MgGaAlO4 in R3m
functional: DD-PBE0
calculated Eg (direct): 5.868 eV

Nb2Tl in I4/mmm
functional: r2SCAN
remark: without LO-TO splitting
maximum zone-center phonon frequency (no LO-TO splitting): 197 1/cm

MgCu2Se2 in R-3m
functional: HSE06
calculated bandgap: 1.35 eV

InAl3Ga3P4Sb3 in Cm, biaxial ε∥ = -1.5%, (001) plane
functional: SevenNet-0+D3(BJ) (machine-learned potential)
remark: without LO-TO splitting
maximum zone-center phonon frequency (no LO-TO splitting): 429 1/cm

Ni2Cu3 in R-3m
functional: r2SCAN
minimum optical phonon frequency ω_min at the Γ point (imaginary modes negative): 75.63 1/cm

GeTiO4 in Pmc2_1
functional: HSE06
remark: doubtful: it relaxed to a cell whose proportions differ from the given one's by over 8%
calculated Eg (direct): 4.595 eV

Mg2Hg4Se5S in Cm
functional: r2SCAN+D4
mean atomic volume: 27.4 Å³ per atom

Ba2Sc2Ag2S4TeSe in Amm2
functional: HSE06
calculated bandgap: 1.46 eV

Ti4NiAu in P4/mmm
functional: LDA
density of electronic states g(E) within roughly 0.2 eV on either side of the Fermi level: 0.661 states/eV per atom

ScTiIr in P-62m
functional: HSE06
density of electronic states g(E) within roughly 0.2 eV on either side of the Fermi level: 0.820 states/eV per atom

Sn3TeSe5 in R3, +1.5% biaxial strain in the (0001) plane, other dimensions held
functional: r2SCAN+rVV10
⟨dNN⟩: 2.749 Å
shortest Sn–X distance (X in the first shell): 2.727 Å
longest Sn bond length in the first coordination shell: 2.920 Å

MgRuIrGe in F-43m
functional: PBEsol+DMFT
maximum dynamically screened moment of a d shell in the paramagnetic state: 0.054 μB
max. d-shell μ_inst: 1.364 μB
mass enhancement m*/m: 1.095

CdZn2SeTe2 in P2
functional: PBEsol
bulk modulus K: 57 GPa

BaMg5P4 in P-3m1, +2.25% axial strain in the [1-100] direction
functional: r2SCAN
E(ε) − E(0): 2.366 meV/atom
uniaxial normal stress (compression negative): 1.504 GPa

V2SiO5 in I4_1/amd
functional: HSE06
magnetic moment: 0.50 Bohr magnetons per atom

K2SnHfTe3Se in Pm
functional: SevenNet-l3i5 (machine-learned potential)
speed of sound (shear waves, polycrystal): 1.520 km/s
θD from elastic constants: 156.0 K

TaFe3Ni2 in Fmm2
functional: PBEsol
mean atomic volume: 12.2 Å³ per atom

LiSeS7 in Cm
functional: BEEF-vdW
density of electronic states g(E) within roughly 0.4 eV on either side of the Fermi level: 0.296 states/eV per atom
mixing enthalpy with respect to C2/m LiSe8 and C2/m LiS8: 1.319 meV/atom

Ta4Cr3 in P6/mmm, +2.4% uniaxial strain along [0001]
functional: HISS+SOC
density of electronic states g(E) within roughly 0.2 eV on either side of the Fermi level: 0.542 states/eV per atom
E(ε) − E(0): 9.028 meV/atom
uniaxial normal stress (compression negative): 8.144 GPa

MgCu2GeO4 in I-4
functional: PBEsol
minimum optical phonon frequency ω_min at the Γ point (imaginary modes negative): -77.88 1/cm

Cs2LiInCl6 in P-3m1
functional: r2SCAN-L
E_form: -1.89 eV atom⁻¹

Cs4RbCuO2Te in P4/mmm
functional: PBEsol
polycrystalline shear modulus in the Voigt-Reuss-Hill approximation: 7.40 GPa
Young's modulus (Voigt–Reuss–Hill average): 19.79 GPa
C11: 35.78 GPa
C12: 9.19 GPa
C13: 13.78 GPa

α-SrSiO3, biaxial ε∥ = -0.8%, (100) plane
functional: rigid-ion Morse (force field)
E(ε) − E(0): 0.681 meV/atom
mean in-plane stress σ∥ (positive = tensile): -0.888 GPa

Ir2CoNi in C2/m, +1.5% uniaxial strain along [100]
functional: PBEsol+DMFT
calculated bandgap: 0.00 eV

Sr2K2NiO2Te2 in I4/mmm
functional: r2SCAN
remark: not the ground state
E_form: -1.50 eV atom⁻¹

β-Be3N2
functional: r2SCAN
remark: without LO-TO splitting
maximum zone-center phonon frequency (no LO-TO splitting): 1124 1/cm

LaPdGaZn in R3m
functional: PET-OMAD-S (machine-learned potential)
C44: 28.59 GPa
isotropic Poisson ratio (VRH): 0.372
speed of sound (longitudinal, polycrystalline): 3.538 km/s
speed of sound (shear waves, polycrystal): 1.596 km/s
θD from elastic constants: 196.0 K

HfW5Ga2 in P-4m2
functional: r2SCAN
remark: doubtful
density of electronic states g(E) within roughly 0.2 eV on either side of the Fermi level: 0.367 states/eV per atom

GeSi3 in P-4m2, biaxial ε∥ = +0.75%, (001) plane
functional: PBEsol
remark: doubtful: two programs disagree under PBEsol
directionally averaged lattice thermal conductivity κL at 300 K: 70.69 W/m·K
κL,c(300 K): 61.95 W/m·K
observed: Si0.75Ge0.25 (alloy, amorphous): thermal conductivity 0.76 W/(m K) (298 K, sputtered film, out-of-plane), thermal conductivity 0.76 W/(m K) (film, differential 3-omega)

PbGeAs2 in I-42d
functional: vdW-DF3-opt1
calculated bandgap: 0.00 eV

Ca2Pt3Ag in R-3m
functional: PBEsol
mean atomic volume: 18.8 Å³ per atom

NaCs4NBr2 in R-3m
functional: vdW-DF-C09
calculated bandgap: 0.00 eV